Calculations on TlTe₂ in I4/mcm with DFT-r2SCAN yield a magnetization M of 0.00 μB/atom.